[HSE06-D3//r²SCAN+rVV10] NbCl5/α-Al2O3(0001) (clean surface), coverage 0.73 per nm², reacted: split into NbCl4 (on Al and O) and Cl (on Al), 1 Nb-Cl bond opened (remark: not checked against measurements; other products may be lower): E_ads for reactive adsorption from the gas phase (negative if exothermic) = -3.80 eV
[PBEsol on HSE06 geometries] monoclinic hafnia, point defect Mo_Hf, charge +1, spin 1/2, about C1 symmetry, nucleus: O with 1 Mo at 1.93 Å and 2 Hf at 2.13 to 2.21 Å, 1.93 Å from the atom with the most spin: isotropic ¹⁷O hyperfine constant A_iso = 1.15 MHz, anisotropic part b of the ¹⁷O hyperfine interaction (A∥ = a_iso + 2b) = -6.60 MHz, quadrupolar coupling constant χ of oxygen-17 = -2.66 MHz, Voronoi atomic spin population ρ = 0.038 electrons
[transition-state theory on rev-vdW-DF2//r²SCAN+rVV10 (no better than guessing on published processes)] clean Cu(111) vs. SiOCH modelled as methylated a-SiO2 with 2.8 Si-CH3/nm² and 1.4 OH/nm², initial uptake of RuO4 after the inhibitor 1,2,4-triazole (100 Pa; a layer with a one-molecule gap in each cell wherever it stays), precursor supplied at 10 Pa (remark: this method missed its lab check on sticking probabilities; first steps on ideal surfaces, not a film's selectivity; one patch of a glass that a learned potential made; the slab may have a lower form; this approach missed its lab check on selectivity; uptake on Cu(111) may be too high; uptake on SiOCH may be too low): log10 of the ratio of the uptake rate on Cu(111) to that on SiOCH at 150 °C = 13.8, log10 of the ratio of the uptake rate on Cu(111) to that on SiOCH at 250 °C = 11.9, log10 of the ratio of the uptake rate on Cu(111) to that on SiOCH at 350 °C = 10.6
[transition-state theory on r²SCAN+rVV10 (no better than guessing on published processes)] bare Ru(0001) versus amorphous TiO2 with 4.1 OH per nm², initial uptake of bis(2,4-dimethylpentadienyl)ruthenium with no inhibitor, precursor at 10 Pa (remark: this method missed its lab check on sticking probabilities; first steps on ideal surfaces, not a film's selectivity; one patch of a glass that a learned potential made; the limits are for a further step that takes 1 s or no time; this approach missed its lab check on selectivity; uptake on Ru(0001) may be too high): lower bound on the base-10 logarithm of the uptake rate on Ru(0001) relative to TiO2 at 150 °C = 0.0, upper bound on log10 of the uptake-rate ratio, Ru(0001) to TiO2, at 150 °C = 3.6
[DFT (r2SCAN)] MoP (P-6m2), free-standing 1.11 nm thick (0001) film, 7 atomic layers, both faces Mo-terminated, with 5.5 H atoms/nm² adsorbed in an ordered layer on the top face: DOS(EF) normalised by the number of atoms in the conductor = 0.704 states/(eV atom)
[r²SCAN+rVV10] Ir3Ni surface alloy on Ir(111), confined to the top layer (remark: the slab's magnetism may be an artefact; the added element's arrangement is assumed): WF = 5.46 eV
[RPBE on r²SCAN geometries] Ru1 Ti1 (Pm-3m), vacancy-mediated Ru self-diffusion, matrix self-diffusion (remark: not checked against measurements; an upper bound; activation energies built on it missed their lab check): 3D migration barrier = 3.95 eV
[scalar-relativistic PBE0] free pair of neutral helium and silicon atoms, pair energy minus the sum of the isolated-atom energies, lowest state found (remark: not checked against measurements): interatomic potential energy U(r) at r = 0.25 Å = 465.8 eV, interatomic potential energy U(r) at r = 0.3 Å = 330.9 eV, interatomic potential energy U(r) at r = 0.35 Å = 247.1 eV, interatomic potential energy U(r) at r = 0.4 Å = 189.1 eV, interatomic potential energy U(r) at r = 0.45 Å = 145.7 eV, interatomic potential energy U(r) at r = 0.5 Å = 112.2 eV
[DFT (r2SCAN)] Li1 Pt1 (P-6m2) (remark: not checked against measurements): ρ₀λ product along a (constant mean free path approximation) = 7.18 ×10⁻¹⁶ Ω m², ρλ along the c axis at constant λ = 33.4 ×10⁻¹⁶ Ω m², directionally averaged resistivity–mean free path product, constant-λ approximation = 9.72 ×10⁻¹⁶ Ω m²
[optB88-vdW//rev-vdW-DF2] EtCpH adsorbed on Al/Ir-terminated IrAl(110), EtCpH: 1-ethylcyclopentadiene (remark: the same calculation in rev-vdW-DF2 missed its lab check): adsorbate binding energy (negative = attractive) = -1.90 eV, formation energy ΔEf with respect to gaseous CH4 and H2 = 5.18 eV
[LAK on r²SCAN geometries] In-Ga-Zn oxide (amorphous, 1:3:2 metal atomic ratio), Ga atom (neighbours O at 1.82, 1.83 and 1.85 Å; nearest metal Ga at 2.91 Å; 1.92 Å from the defect) with the most spin in its sphere at an O vacancy (charge +1; the missing O was bonded to 2 Ga and 1 Zn; nearest metals Ga at 1.6 Å, Ga at 1.9 Å, Zn at 2.1 Å, Zn at 3.8 Å and Ga at 3.8 Å) (remark: a learned potential made the glass; this form is never the stable one in HSE06): s-orbital spin population in the atom's PAW sphere = 0.059 electrons, p-orbital spin population in the atom's PAW sphere = 0.082 electrons, l = 2 spin population in the atom's PAW augmentation sphere = 0.012 electrons
[DD-PBE0 on HSE06 geometries] α-quartz silica, Ge_Si-O_i pair, charge +2, spin 1, about C1 symmetry, nucleus: O with 1 Si at 1.64 Å and 1 Ge at 1.72 Å, 2.61 Å from the atom with the most spin: isotropic ¹⁷O hyperfine constant A_iso = -2.53 MHz, anisotropic part b of the ¹⁷O hyperfine interaction (A∥ = a_iso + 2b) = -1.41 MHz, quadrupolar coupling constant χ of oxygen-17 = -6.58 MHz, Voronoi atomic spin population ρ = 0.011 electrons
[transition-state theory on r²SCAN+rVV10] hydrogenated amorphous silicon nitride (SiN:H) with 20% H (modelled as Si44N62H26), reaction Si-N + CH3OH → Si-OCH3 + H-N of one molecule with one Si-N bond, at one 1.79 Å bond picked for a low transition state, with the attacked Si bonded to 1 H and 3 N, and the leaving N to 1 H and 2 Si at angles of 119° and 126° to the bond (remark: not checked against measurements; the glass is a bond-switching model; no tunnelling or back reaction): log10 of the pre-exponential factor in s⁻¹ at 25 °C, including the zero-point contribution = 14.4, common logarithm of the rate constant in s⁻¹ at T = 400 °C, given a molecule neighboring the bond = 10.8, log10 of the pre-exponential factor in s⁻¹ at 400 °C, including the zero-point contribution = 13.6, common logarithm of the rate constant in s⁻¹ at T = 900 °C, given a molecule neighboring the bond = 11.8, log10 of the pre-exponential factor in s⁻¹ at 900 °C, including the zero-point contribution = 13.4
[scalar-relativistic r²SCAN] an isolated pair of neutral H and Ti atoms, lowest electronic state found, head-on collision, by centre-of-mass energy (remark: not checked against measurements; r2SCAN's free Ti atom has a configuration that isn't the lowest in CCSD(T)): minimum internuclear distance at a collision energy of 1 eV = 1.157 angstrom, minimum internuclear distance at a collision energy of 3 eV = 1.062 angstrom, minimum internuclear distance at a collision energy of 10 eV = 0.871 angstrom, minimum internuclear distance at a collision energy of 30 eV = 0.650 angstrom, minimum internuclear distance at a collision energy of 100 eV = 0.4382 angstrom
[optB88-vdW//rev-vdW-DF2] CH3C(CH)CH* → CH3CCH* + CH* on Mo(110) (remark: not checked against measurements): energy of reaction with all species adsorbed separately = -1.09 eV
[r²SCAN+SOC] Ag4 Sb2 Sr1 (R-3m), geometry optimized at the r²SCAN level: G/A (ballistic) across (0001) = 0.0963 ×10¹⁵ S/m², G/A (ballistic) across (10-10) = 0.115 ×10¹⁵ S/m², G/A (ballistic) across (11-20) = 0.114 ×10¹⁵ S/m², G/A (ballistic) across (10-11) = 0.116 ×10¹⁵ S/m²
[HSE06 + transition-state theory with a kT/h prefactor] regular O atom near the interface of amorphous SiO2 on β-Ga2O3(-201), 3.1 Å into the amorphous SiO2 from interface 2, total charge +1, reaction: O-H → H on another O, sought towards the channel's middle (remark: one path at one site in one model; not checked against measurements): lg(kf/s⁻¹), ZPE-corrected, at 125 °C = 10.0, lg(kf/s⁻¹), ZPE-corrected, at 400 °C = 11.4, log10(k_rev/s⁻¹) with zero-point energy correction at 125 °C = 1.3, log10(k_rev/s⁻¹) with zero-point energy correction at 400 °C = 6.3
[PBEsol on rescaled r²SCAN geometries] rhodium metal (Fm-3m), free-standing 1.76 nm thick (111) film, 8 atomic layers thick, top surface covered by an ordered hydrogen overlayer at 8 atoms nm⁻², T = 300 K, current ∥ [1-21] (remark: not checked against measurements; functionals differ widely on its moments): ballistic electrical conductance per unit transverse length = 38.5 G₀/nm, G_ballistic/A = 1.71 ×10¹⁵ S/m², ballistic G/A as a fraction of the bulk value = 0.736, σ/σ_bulk (same constant τ) = 0.566
[PBEsol (partly with r²SCAN force constants) + T-matrix and Boltzmann transport] ZnInGaO4 (R3m), Sb on Ga's site, ordered model, neutral, 1e20 defects/cm³ (remark: the same calculation in r2SCAN missed its lab check; the real, disordered material conducts heat much less well): mean phonon-defect scattering rate at 0.5 THz (mass perturbation only) = 0.0035 ns⁻¹, mean phonon-defect scattering rate at 1 THz (mass perturbation only) = 0.058 ns⁻¹, mean phonon-defect scattering rate at 1.5 THz (mass perturbation only) = 0.34 ns⁻¹, mean phonon-defect scattering rate at 2 THz (mass perturbation only) = 1.2 ns⁻¹, mean phonon-defect scattering rate at 3 THz (mass perturbation only) = 3.3 ns⁻¹, mean phonon-defect scattering rate at 4 THz (mass perturbation only) = 28 ns⁻¹
[r²SCAN with HSE06 band edges] HZO (Cmmm), point defect B_i (remark: a lower state may be missing; a further charge may be stable): highest stable charge q = 3 e
[DFT (r2SCAN)] In-Ga-Zn oxide (amorphous, 2:3:1 metal atomic ratio), O atom (bonded to 2 Ga and 1 Zn at 1.83 to 2.24 Å), pristine structure from quench run 2 (remark: such values missed their lab check; a learned potential made the glass): ¹⁷O QCC (C_Q) = 4.96 MHz, quadrupole asymmetry parameter η = 0.71
[r²SCAN on r²SCAN+rVV10 geometries] Gd substituting for Hf paired with an O vacancy at the 180° domain wall on (010) in polar orthorhombic (Pca2₁) Hf0.5Zr0.5O2, with tetragonal displacements inverted across the wall and no slip of the polar layers, giving local Pbca order, alternating cation planes normal to c, defect associate of charge +1 occupying (0, 0, 0) and (0.25, -0.25, -0.25) in reduced coordinates of the nonpolar parent, 3-fold oxygen site, 53 Å² of wall per associate, wall motion taking oxygen across the cation plane (remark: not checked against measurements): ΔE‡ for motion of the undefected domain wall, same area of wall = 0.774 eV
[r²SCAN+rVV10//rev-vdW-DF2] molybdenum disilicide(102) surface (I4/mmm), outer planes as cut: Si/Mo/Si/Si at depths of 0.0/0.4/0.9/1.2 Å, axes: 3.2 × 3.2 × 7.9 Å (remark: not checked against measurements): E_surf = 2.71 J m⁻²
[r²SCAN with HSE06 band edges] Al7 In1 N8 (Cm), point defect Si_Al, ordered alloy, 4b site with 4 N nearest neighbors at an average distance of 1.89 Å, Δμ_Si = -2.71 eV and Δμ_Al = -3.06 eV relative to the elemental phases (remark: not checked against measurements): E_f(q = +1, EF = E_VBM) = -2.33 eV, defect formation energy with EF halfway between the VBM and CBM = -0.07 eV
[HSE06 on r²SCAN geometries] amorphous In-Ga-Zn oxide (In:Ga:Zn = 4:2:3), metal with a share of the trapped electrons at an O vacancy (charge 0) (remark: such values missed their lab check, which had only other elements; a learned potential made the glass; some sites may ionize in a larger cell; some sites include a lasting rearrangement of the glass): 21-site mean of the magnitude of C_Q = eQV_zz/h for In-115 where the atom in question is In = 247 MHz, min. absolute ¹¹⁵In QCC (C_Q, 21 In sites) = 87 MHz, ¹¹⁵In nuclear quadrupole coupling constant C_Q (absolute value, maximum over 21 indium sites) = 478 MHz, SD (1σ) of abs(C_Q) for ¹¹⁵In over 21 In sites = 98 MHz, unsigned ¹¹⁵In QCC (C_Q), avg. of the 3 sites with In–O CN of 3 = 329 MHz, unsigned ¹¹⁵In QCC (C_Q), avg. of the 11 sites with In–O CN of 4 = 268 MHz
[rev-vdW-DF2//r²SCAN+rVV10] CH3-Si(111) (every atop Si site bearing one CH3), etch step (*Si)3Si(CH3) + HF(g) + H2O(g) → (*Si)2SiF(CH3) + *SiH + H2O(g) (HF breaking the Si-Si back bond, with H2O as the proton's relay), simulation box with 1.15 nm² in-plane area (remark: r2SCAN+rVV10 missed its lab check on barriers): intrinsic activation barrier (referenced to the adsorbed reactants) = 2.95 eV, ΔE‡ measured from the separated reactants = 2.32 eV, reverse barrier from the adsorbed products = 2.35 eV
[PBEsol on HSE06 geometries] zincite (zinc oxide), Al_Zn-V_Zn pair, charge 0, spin 1/2, about C1 symmetry, nucleus: Zn with 4 O at 1.97 to 1.98 Å, 4.81 Å from the atom with the most spin (remark: the isotropic part lacks core polarization): a_iso(⁶⁷Zn) = -3.14 MHz, ⁶⁷Zn anisotropic hyperfine constant b (A∥ = a + 2b) = 0.62 MHz
[PBE0-D3(BJ)//ωB97X-D3(BJ)] gas-phase ion-pair formation e⁻ + Sr(C5Me5)2 → Sr(C5Me5)⁺ + C5Me5⁻ + e⁻ (remark: not checked against measurements): thermodynamic threshold energy at 0 K = 6.68 eV
[DD-PBE0] N occupying the oxygen site in amorphous 2:2:1 In-Ga-Zn oxide, EF = EC, with ½N2 and ½O2 as reference states (remark: a learned potential made the glass; not checked against measurements, and a related check on crystals missed; a single hole may be bound too weakly): SD of E_form over sites (charge state 0) = 0.19 eV
[RPBE] S substituting for Al at the coincidence interface of NiAl(110) with bcc Ta(110), one solute atom per 0.70 nm², matched at 2:3 surface cells, rotated by 0°, Ta strained by 0.1% and 0.1% (remark: the same calculation in r2SCAN missed its lab check; an idealized interface, with no sites tried inside the Ta; the conductor would break within itself first): change in ideal work of separation per segregant atom, Rice-Wang thermodynamic model, segregant on the Ta fracture surface (negative if embrittling) = -2.21 eV
[transition-state theory on RPBE//r²SCAN+rVV10] Si(001)-(2×1):H with a single Ge atom directly beneath the reaction site, reaction H* + H* → H2(g) (recombinative desorption) at the two atoms of one dimer (Si-H and Si-H), slab model with a 2.36 nm² lateral cell (remark: r2SCAN+rVV10 missed its lab check on barriers): log₁₀ of the first-order rate constant for barrier crossing at 400 °C, in s⁻¹ = -5.0, log₁₀ of the first-order rate constant for barrier crossing at 600 °C, in s⁻¹ = -0.8, log₁₀ of the first-order rate constant for barrier crossing at 800 °C, in s⁻¹ = 1.9, log₁₀ of the first-order rate constant for barrier crossing at 1000 °C, in s⁻¹ = 3.7
[scalar-relativistic r²SCAN] free pair of neutral manganese and cadmium atoms, lowest electronic state found, interaction energy divided by the bare nuclear Coulomb repulsion (remark: not checked against measurements): screening function at an interatomic distance of 0.3 Å = 0.135, screening function at an interatomic distance of 0.35 Å = 0.106, screening function at an interatomic distance of 0.4 Å = 0.0842, screening function at an interatomic distance of 0.45 Å = 0.0682, screening function at an interatomic distance of 0.5 Å = 0.0560, screening function at an interatomic distance of 0.6 Å = 0.0362